| Compound | Symmetry | System | Method | Mean distance to the nearest neighbour [Å] | Shortest distance from C to its first shell of neighbours [Å] | Longest distance from C to its first shell of neighbours [Å] |
|---|---|---|---|---|---|---|
| Hf2WMo2C5 | No. 166 | -3% (0001) biaxial strain, out-of-plane dimension fixed | DFT (PBEsol) | 2.158 | 2.132 | 2.230 |